Computed values

TaAu3 [P63/mmc]; PBEsol; phonon-limited in-plane resistivity ρab at 300 K: 61.17 μΩ cm; c-axis resistivity due to electron-phonon scattering at 300 K: 71.39 μΩ cm; electron-phonon coupling strength λ: 0.732; average distance an electron travels between collisions at 300 K: 2.492 nm
GaY₃ [P4/mmm]; PBEsol; phonon-limited in-plane resistivity ρab at 300 K: 68.31 μΩ cm; c-axis resistivity due to electron-phonon scattering at 300 K: 58.46 μΩ cm; electron-phonon coupling strength λ: 0.635; average distance an electron travels between collisions at 300 K: 2.421 nm